DFT results

## C7H5CuN4S [P2_1/c]
r²SCAN+rVV10 shifted to the HSE06 gap results
refractive index approximately perpendicular to (001) at a wavelength of 589 nm: 1.84
index of refraction along b at a wavelength of 589 nm: 2.19
index of refraction at 6° to the a-axis for a wavelength of 589 nm: 2.23

## KPb2Cl6 [P42/mnm]
r²SCAN+rVV10 results
D(EF) with spin-orbit interaction: 0.28 per eV per atom

## NpRh3H [Pm-3m]
r2SCAN meta-GGA results
plasma frequency ωp: 4.73 eV
root-mean-square Fermi velocity: 3.72 ×10⁵ m/s
ρ·λ: 8.95 ×10⁻¹⁶ Ω m²

## Ca5YGa6 [Immm]
r2SCAN meta-GGA results
reflectance dip wavelength: 500 nm
reflectivity at the bottom of the spectral dip: 57 %

## BaCe2MnN4 [Cmcm]
r2SCAN meta-GGA results
net magnetic moment μ: 0.00 μB/atom

## Ni12GaSi3 [P4/mmm]
r2SCAN meta-GGA results
NN Ni–Si separation: 2.42 Å
NN Ni–Ni separation: 2.44 Å
NN Ni–Ga separation: 2.46 Å

## Bi3P [R3m]
r²SCAN+rVV10 results
avg. Bader vol. (Bi): 31.7 Å^3
avg. Bader vol. (P): 26.4 Å^3

## RbCdAsO4 [R-3]
r2SCAN meta-GGA results
distance to the convex hull: 0.0 meV/atom
atomisation energy per atom: 3.93 eV/atom
calculated density: 4.49 g/cm3

## Cs2NaCrI6 [P-3m1]
r²SCAN+U+rVV10 results
effective hole mass parallel to the ab plane: 0.87 m0
effective hole mass along the crystallographic c axis: 2.7 m0

## Na2FeTeO6 [R3]
r²SCAN+U results
ΔEf: -1.56 eV/atom

## GdFeSb3 [Pbcm]
r2SCAN meta-GGA results
absolute local spin moment on Gd including SOC: 7.09 Bohr magnetons
absolute local spin moment on Fe including SOC: 2.57 Bohr magnetons

## C11H19NO5 [P21]
r²SCAN+rVV10 shifted to the HSE06 gap results
zero-frequency electronic refractive index: 1.57
ion-clamped dielectric constant: 2.48
n(589 nm): 1.59
double refraction at long wavelengths: 0.015
refractive-index anisotropy at 589 nm: 0.016
Vd: 65